{"compound": "Cu2BeS2", "space_group": "I4/mmm", "method": "DFT-r2SCAN", "density of states N(E) averaged over approximately EF ± 0.2 eV [states/eV per atom]": 0.242}
{"compound": "copper", "system": "at 1.5 GPa", "method": "TPSS", "density of states N(E) averaged over approximately EF ± 0.2 eV [states/eV per atom]": 0.292, "mean magnitude of the group velocity on the Fermi surface [10⁵ m/s]": 11.10}
{"compound": "Heusler Pd2LiGe", "space_group": "Fm-3m", "system": "-2% uniaxial strain along [001]", "method": "DFT-PBE", "density of states N(E) averaged over approximately EF ± 0.2 eV [states/eV per atom]": 0.473, "mean magnitude of the group velocity on the Fermi surface [10⁵ m/s]": 6.744, "energy relative to the unstrained structure [meV atom⁻¹]": -0.025, "uniaxial stress (tension positive) [GPa]": -0.154}
{"compound": "WSiC2", "space_group": "P-4m2", "method": "DFT-PBEsol", "density of states N(E) averaged over approximately EF ± 0.2 eV [states/eV per atom]": 0.470}
{"compound": "fcc lead", "system": "at 2 GPa", "method": "AM05", "density of states N(E) averaged over approximately EF ± 0.2 eV [states/eV per atom]": 0.473, "mean magnitude of the group velocity on the Fermi surface [10⁵ m/s]": 14.93}
{"compound": "hcp magnesium", "space_group": "P63/mmc", "system": "+3% biaxial strain in the (0001) plane, other dimensions held", "method": "DFT-r2SCAN", "density of states N(E) averaged over approximately EF ± 0.2 eV [states/eV per atom]": 0.404, "mean magnitude of the group velocity on the Fermi surface [10⁵ m/s]": 9.384, "Drude plasma energy ħω_p averaged over directions [eV]": 7.434, "in-plane Drude plasma frequency [eV]": 7.403, "intraband plasma energy for polarisation parallel to the c axis [eV]": 7.495, "ρ0λ averaged over transport directions [10⁻¹⁶ Ω m²]": 10.34}
{"compound": "niobium carbide", "space_group": "P-6m2", "system": "on the lattice of WC", "method": "DFT-PBEsol", "density of states N(E) averaged over approximately EF ± 0.2 eV [states/eV per atom]": 0.670, "mean magnitude of the group velocity on the Fermi surface [10⁵ m/s]": 4.374, "Drude plasma energy ħω_p averaged over directions [eV]": 6.089, "in-plane Drude plasma frequency [eV]": 6.046, "intraband plasma energy for polarisation parallel to the c axis [eV]": 6.175, "ρ0λ averaged over transport directions [10⁻¹⁶ Ω m²]": 6.555}
{"compound": "ScB2C2", "space_group": "P4/mbm", "system": "on the lattice of YB2C2", "method": "DFT-PBEsol", "density of states N(E) averaged over approximately EF ± 0.2 eV [states/eV per atom]": 0.223}
{"compound": "MoTa", "space_group": "Pm-3m", "method": "DFT (LDA)", "density of states N(E) averaged over approximately EF ± 0.2 eV [states/eV per atom]": 0.549, "mean magnitude of the group velocity on the Fermi surface [10⁵ m/s]": 8.567, "polycrystalline shear modulus in the Voigt-Reuss-Hill approximation [GPa]": 93.78, "VRH-averaged elastic modulus E [GPa]": 250.8, "c11 [GPa]": 429.9, "c12 [GPa]": 170.9}
{"compound": "Ti2CS MAX phase", "system": "at 5 GPa", "method": "DFT-PBEsol", "density of states N(E) averaged over approximately EF ± 0.2 eV [states/eV per atom]": 0.236}
{"compound": "AlPtTi2", "space_group": "P3m1", "system": "on the lattice of Ti2CuAl", "method": "r2SCAN+SOC", "density of states N(E) averaged over approximately EF ± 0.2 eV [states/eV per atom]": 0.667}
{"compound": "hexagonal close-packed lutetium", "method": "DFT (LDA)", "density of states N(E) averaged over approximately EF ± 0.2 eV [states/eV per atom]": 1.580, "mean magnitude of the group velocity on the Fermi surface [10⁵ m/s]": 3.384, "Drude plasma energy ħω_p averaged over directions [eV]": 4.449, "in-plane Drude plasma frequency [eV]": 3.788, "intraband plasma energy for polarisation parallel to the c axis [eV]": 5.538, "ρ0λ averaged over transport directions [10⁻¹⁶ Ω m²]": 9.300}